DFT results

Crystal, Symmetry, Functional, Remark, Result
BaTe3(001) covered by CaS(100), -, r2SCAN+rVV10, -, interface separation energy 0.231 J m-2; closest atomic contact across the interface 3.31 Å; interface dipole -0.0188 eV
Nb3Sn(111) covered by Bi3Se4(0001), -, r2SCAN+rVV10, -, interface separation energy 2.96 J m-2; closest atomic contact across the interface 2.59 Å; work function difference (film minus the substrate) 1.28 eV
ScSe(100) covered by Pt(100), -, r2SCAN+rVV10, -, interface separation energy 3.84 J m-2; closest atomic contact across the interface 2.76 Å; work function difference (film minus the substrate) 2.80 eV
1L-ZrSe2/1L-Mo0.5W0.5Se2, -, HSE06 with r2SCAN's spin-orbit shift, -, theoretical Eg(bottom layer) 1.76 eV; theoretical Eg(top layer) 1.08 eV
IrNi7, Fm-3m, r²SCAN, -, epitaxial strain on silicon (111) at the optimal symmetry-conserving lattice match 11.4 %; minimum coincidence cell area A_min on Si(111) (misfit ≤ 2%) 90 Å²; epitaxial strain on Si(111) (best simple symmetry-preserving lattice match) 23.2 %; misfit strain for the best simple lattice match to Si(111) 15.9 %
amorphous Ho0.6Al0.4O1.5 on GaN, -, dielectric-dependent PBE0, a learned potential made the glass; 4f levels left out, theoretical dielectric film band gap (Eg) 6.14 eV
junction between Ba0.5Pb0.5TiO3 and Sr0.5Pb0.5Zr0.25Sn0.75O3 on a (001) Sr0.5Pb0.5Zr0.25Sn0.75O3 substrate, -, a dielectric-dependent hybrid with spin–orbit coupling, -, valence band offset Ev(first layer) − Ev(second layer) 0.176 eV; theoretical Eg(first layer) 2.65 eV; theoretical Eg(second layer) 4.33 eV
Pt3Si(10-1) covered by SrNbO3(100), -, r2SCAN+rVV10, -, interface separation energy 3.15 J m-2; closest atomic contact across the interface 1.70 Å; work function difference (film minus the substrate) -1.50 eV